Calculated properties

When hexafluoroacetylacetone (enol) adsorbed on Ge(100)-(2×1), with one OH and one H on each dimer, and every OH on the same side of the row (undissociated, 0.78 molecules/nm²) is calculated with r²SCAN+rVV10 (remark: at best metastable, as a reacted form is lower in r2SCAN+rVV10), the surface distortion energy is 0.06 eV, the energy cost of distorting the adsorbate from its free geometry to its adsorbed geometry is 0.02 eV, the interaction energy of the deformed adsorbate and surface is -0.78 eV and the nonlocal vdW term of the adsorption energy is -0.33 eV.
When N2 adsorbed on Si(111), with one CH3 on each top Si atom (coverage 0.87 per nm², intact) is calculated with r²SCAN+rVV10, the surface distortion energy is 0.00 eV, the energy cost of distorting the adsorbate from its free geometry to its adsorbed geometry is 0.00 eV, the interaction energy of the deformed adsorbate and surface is -0.08 eV, the nonlocal vdW term of the adsorption energy is -0.06 eV, the ΔE_ZPE on adsorption is 0.01 eV and the ω_max of the adsorbate (harmonic) is 2424 1/cm.
When SiF₄ adsorbed on the bare (0001) facet of Ti (undissociated, 0.84 molecules/nm²) is calculated with r²SCAN+rVV10 (remark: the slab's magnetism is unchecked; the slab's magnetism is probably much exaggerated; at best metastable, as a reacted form is lower in r2SCAN+rVV10), the surface distortion energy is 0.18 eV, the energy cost of distorting the adsorbate from its free geometry to its adsorbed geometry is 3.44 eV, the interaction energy of the deformed adsorbate and surface is -4.83 eV, the nonlocal vdW term of the adsorption energy is -0.26 eV, the ΔE_ZPE on adsorption is -0.03 eV and the ω_max of the adsorbate (harmonic) is 901 1/cm.
We ran r²SCAN+rVV10 on InMe3 adsorbed on hydroxylated α-Al2O3(1-102), with 4.1 terminal OH and 4.1 bridging OH per nm² (coverage 0.82 per nm², intact) and found that its surface distortion energy is 1.21 eV, its energy cost of distorting the adsorbate from its free geometry to its adsorbed geometry is 1.63 eV, its interaction energy of the deformed adsorbate and surface is -4.22 eV and its nonlocal vdW term of the adsorption energy is -0.44 eV.
We ran r²SCAN+rVV10 on ZrCl₄ adsorbed on the bare (110) facet of Cu (undissociated, 0.93 molecules/nm²) and found that its surface distortion energy is 0.11 eV, its energy cost of distorting the adsorbate from its free geometry to its adsorbed geometry is 2.74 eV, its interaction energy of the deformed adsorbate and surface is -5.62 eV, its nonlocal vdW term of the adsorption energy is -0.72 eV, its ΔE_ZPE on adsorption is 0.02 eV and its ω_max of the adsorbate (harmonic) is 305 1/cm.
We ran r²SCAN+rVV10 on octafluorocyclobutane adsorbed on fluorinated rutile TiO2(110), with 5.2 terminal F and 5.2 bridging F per nm² (undissociated, 0.87 molecules/nm²) (remark: the surface is metastable, as it has a lower form) and found that its surface distortion energy is 0.01 eV, its energy cost of distorting the adsorbate from its free geometry to its adsorbed geometry is 0.01 eV, its interaction energy of the deformed adsorbate and surface is -0.47 eV and its nonlocal vdW term of the adsorption energy is -0.36 eV.
We ran r²SCAN+rVV10 on TiI₄ on clean monoclinic ZrO₂(1̄11) (undissociated, 0.75 molecules/nm²) (remark: at best metastable, as a reacted form is lower in r2SCAN+rVV10) and found that its surface distortion energy is 2.03 eV, its energy cost of distorting the adsorbate from its free geometry to its adsorbed geometry is 2.43 eV, its interaction energy of the deformed adsorbate and surface is -7.67 eV, its nonlocal vdW term of the adsorption energy is -0.79 eV, its ΔE_ZPE on adsorption is 0.02 eV and its ω_max of the adsorbate (harmonic) is 806 1/cm.
We ran r²SCAN+rVV10 on SiMe3(NMe2) adsorbed on graphite(0001) (undissociated, 0.77 molecules/nm²) and found that its surface distortion energy is 0.00 eV, its energy cost of distorting the adsorbate from its free geometry to its adsorbed geometry is 0.01 eV, its interaction energy of the deformed adsorbate and surface is -0.61 eV and its nonlocal vdW term of the adsorption energy is -0.44 eV.
We ran r²SCAN+rVV10 on BCl3 adsorbed on bare Nb(110) (coverage 0.81 per nm², intact) (remark: at best metastable, as a reacted form is lower in r2SCAN+rVV10) and found that its surface distortion energy is 0.32 eV, its energy cost of distorting the adsorbate from its free geometry to its adsorbed geometry is 2.03 eV, its interaction energy of the deformed adsorbate and surface is -4.89 eV, its nonlocal vdW term of the adsorption energy is -0.43 eV, its ΔE_ZPE on adsorption is -0.01 eV and its ω_max of the adsorbate (harmonic) is 564 1/cm.
We ran r²SCAN+rVV10 on C6H5NH2 on clean Au(111) (undissociated, 0.86 molecules/nm²) (remark: the real surface's reconstruction is left out) and found that its surface distortion energy is 0.02 eV, its energy cost of distorting the adsorbate from its free geometry to its adsorbed geometry is 0.01 eV, its interaction energy of the deformed adsorbate and surface is -1.20 eV and its nonlocal vdW term of the adsorption energy is -0.61 eV.
When acetylacetone (enol) adsorbed on α-quartz SiO2(10-10) with 7.6 vicinal silanols per nm² (undissociated, 0.76 molecules/nm²) is calculated with r²SCAN+rVV10, the surface distortion energy is 0.20 eV, the energy cost of distorting the adsorbate from its free geometry to its adsorbed geometry is 0.04 eV, the interaction energy of the deformed adsorbate and surface is -1.06 eV and the nonlocal vdW term of the adsorption energy is -0.32 eV.
When OH adsorbed on bare tetragonal SrTiO₃(001) with SrO termination (undissociated, 0.83 molecules/nm²) is calculated with r²SCAN+rVV10 (remark: the real surface's reconstruction is left out), the surface distortion energy is 0.71 eV, the energy cost of distorting the adsorbate from its free geometry to its adsorbed geometry is 0.01 eV, the interaction energy of the deformed adsorbate and surface is -2.55 eV, the nonlocal vdW term of the adsorption energy is -0.07 eV, the ΔE_ZPE on adsorption is 0.11 eV and the ω_max of the adsorbate (harmonic) is 3835 1/cm.
When CH₄ on GaN(101̄0) with NH₂ on all top Ga sites and H on all top N sites, one per site (undissociated, 1.01 molecules/nm²) is calculated with r²SCAN+rVV10, the surface distortion energy is 0.00 eV, the energy cost of distorting the adsorbate from its free geometry to its adsorbed geometry is 0.00 eV, the interaction energy of the deformed adsorbate and surface is -0.17 eV, the nonlocal vdW term of the adsorption energy is -0.11 eV, the ΔE_ZPE on adsorption is 0.03 eV and the ω_max of the adsorbate (harmonic) is 3138 1/cm.